According to HSE06, Y$_{In}$ in c-In$_{2}$O$_{3}$ (charge +1, spin 1/2, on the In site with 6 O at a mean 2.19 Å, about C2 symmetry, nucleus: In with 6 O at 2.15 to 2.18 Å, 2.15 Å from the atom with the most spin) (remark: the isotropic part lacks core polarization) has a ¹¹⁵In HFC tensor principal value closest to zero of -242 MHz, a ¹¹⁵In A-tensor principal component (middle in magnitude) of -249 MHz and a principal ¹¹⁵In hyperfine coupling constant of largest magnitude of -268 MHz.

According to HSE06, the Zn$_{Ga}$–Zn$_{Ga}$ pair in monoclinic GaInO$_{4}$Zn (No. 10) (Ga and Zn ordered in rows, charge 0, spin 1, about C2h symmetry, nucleus: In with 6 O at 2.15 to 2.21 Å, 4.62 Å from the atom with the most spin, mean of 4 alike) (remark: the isotropic part lacks core polarization) has a ¹¹⁵In HFC tensor principal value closest to zero of -6.24 MHz, a ¹¹⁵In A-tensor principal component (middle in magnitude) of -6.91 MHz and a principal ¹¹⁵In hyperfine coupling constant of largest magnitude of -6.99 MHz.

According to HSE06, V$_{P}$ in InP (charge 0, spin 1/2, about D2d symmetry, nucleus: In with 4 P at 2.56 to 2.57 Å, 4.33 Å from the atom with the most spin, mean of 8 alike) (remark: this charge is never the stable one; a mean over unlike nuclei or directions; the isotropic part lacks core polarization) has a ¹¹⁵In HFC tensor principal value closest to zero of 58.0 MHz, a ¹¹⁵In A-tensor principal component (middle in magnitude) of 58.9 MHz and a principal ¹¹⁵In hyperfine coupling constant of largest magnitude of 70.8 MHz.